{"formula": "w-aluminum nitride", "case": "Tc_Al center, charge +1, spin 1/2, about Cs symmetry, nucleus: Al with 4 N at 1.87 to 1.92 Å, 2.97 Å from the atom with the most spin, mean of 2 alike", "xc": "DD-PBE0 on HSE06 geometries", "quadrupole coupling constant CQ(²⁷Al) [MHz]": 5.07, "atomic spin population (Voronoi partitioning) [electrons]": 0.002}
{"formula": "α-aluminium oxide", "sg": "R-3c", "case": "Mo_Al center, charge +1, spin 1, about C1 symmetry, nucleus: Al with 6 O at 1.82 to 2.01 Å, 2.87 Å from the atom with the most spin", "xc": "PBEsol on HSE06 geometries", "quadrupole coupling constant CQ(²⁷Al) [MHz]": -2.59, "atomic spin population (Voronoi partitioning) [electrons]": 0.005}